{"compound": "N on O's site in amorphous InGaZnO4", "system": "at an O site originally bonded to Ga at 1.88 Å, Ga at 1.96 Å, Zn at 2.08 Å, In at 2.28 Å", "method": "HSE06", "remark": "a learned potential made the glass; not checked against measurements, and a related check on crystals missed; a single hole may be bound too weakly; one site in one model", "charge-state transition level (+1/0) under the CBM [eV]": 0.36, "charge-state transition level (0/-1) under the CBM [eV]": 1.13, "charge-state transition level (+1/0) referenced to the VBM [eV]": 2.29, "charge-state transition level (0/-1) referenced to the VBM [eV]": 1.52}